According to PBEsol+DMFT, Cr8BC3 (space group C2) has a largest persistent d-electron local moment in the paramagnet of 0.182 μ_B, a max. d-shell μ_inst of 1.902 μ_B and a quasiparticle mass enhancement 1/Z of 1.241.
At the PBEsol+DMFT level, Ru_{Os} in OsRb2CsO4 (space group I-4m2) (1 out of 4) shows a largest persistent d-electron local moment in the paramagnet of 2.171 μ_B and a max. d-shell μ_inst of 2.432 μ_B.
According to PBEsol+DMFT, Fe_{Pt} (q = 0) (site 1 of 4) in Pt9FeZr2 (space group P4/mmm) (supercell of 24 atoms) (remark: not the ground state) has a largest persistent d-electron local moment in the paramagnet of 3.025 μ_B and a max. d-shell μ_inst of 3.136 μ_B.
At the PBEsol+DMFT level, Cs2KMoF6 (space group Fm-3m) shows a largest persistent d-electron local moment in the paramagnet of 2.860 μ_B and a max. d-shell μ_inst of 2.953 μ_B.
According to PBEsol+DMFT, MnSe2O5 (space group C2/c) has a largest persistent d-electron local moment in the paramagnet of 4.859 μ_B and a max. d-shell μ_inst of 4.873 μ_B.
According to PBEsol+DMFT, ZnCoSrP (space group P4/nmm) has a largest persistent d-electron local moment in the paramagnet of 0.253 μ_B, a max. d-shell μ_inst of 1.411 μ_B and a quasiparticle mass enhancement 1/Z of 1.312.
According to PBEsol+DMFT, Co2TiSi (110) (space group Fm-3m) (6.0 Å thick film) has a largest persistent d-electron local moment in the paramagnet of 0.254 μ_B, a max. d-shell μ_inst of 1.593 μ_B and a quasiparticle mass enhancement 1/Z of 1.397.
According to PBEsol+DMFT, AlNiCo2 (space group R3m) has a largest persistent d-electron local moment in the paramagnet of 0.940 μ_B and a max. d-shell μ_inst of 1.664 μ_B.